AlN(0001) surface terminated by NH$_2$ on three quarters of the top Al and by NH$_3$ on the remaining quarter, trimethoxy(propyl)silane adsorbed, 1.00 nm² periodic slab model by r²SCAN+rVV10 (remark: not checked against measurements; the polar slab has an unscreened field) -> adsorption energy of the intact molecule, negative when bound -0.82 eV
gaseous SnMeEt, name: ethyl(methyl)tin by ωB97X-D3(BJ) -> Sn–C distance (center to ligand) 2.181 Å, θ(C–Sn–C) 93 degrees